r2SCAN predicts that AgAuHfZr (space group P4mm, No. 99) has a volume of 19.6 Å³/atom.

PBEsol gives the (110) surface plane of Ag4Au4Sn (space group I4/mmm, No. 139) (d_slab = 12.6 Å) a work function of 4.71 eV.